First-principles data

Compound; Symmetry; Theory; Net magnetic moment [μB per atom]
KAg3S2; P-3m1; HSE06 hybrid DFT; 0.00